Sr3SnO4 in Pbcm / r2SCAN meta-GGA / net magnetic moment: 0.0 μB per atom
RbSc3In3(NO2)F20 in Pm / r2SCAN meta-GGA / volume: 14 Å³ per atom
ZnGaAsPo in R3m / r2SCAN meta-GGA / shear modulus: 29 GPa / Young's modulus: 74 GPa
MgSe (magnesium selenide) in I-4, spin polarization neglected / r2SCAN meta-GGA / volume: 29 Å³ per atom
AlPO4 in I41/amd / DD-r2SCANH / excess of the least direct gap over the band gap by DD-r2SCANH: 0.00 eV
NbMoN2 in P-6m2 / the RPA on the bulk modulus (on r2SCAN's orbitals) / bulk modulus by the RPA: 342 GPa
TlAuSe in Pmma / optB86b-vdW / net magnetic moment: 0.0 μB per atom
CuNOF4 in Cc, (011) surface / r2SCAN+U (remark: may be polar) / surface energy: 0.5 J/m²
YVI5 in Cmcm / r2SCAN+U+rVV10 / net magnetic moment: 0.0 μB per atom
Y2NiIr in P21/m, (101) surface, no spin / r2SCAN meta-GGA / work function: 3.1 eV
SrGePN3 in R-3m / r2SCAN meta-GGA / density: 4.19 g/cm³ / energy above competing phases: 213 meV/atom / cohesive energy: 4.57 eV/atom
AlSeF7 in P1 / r2SCAN meta-GGA / formation energy: -2.7 eV per atom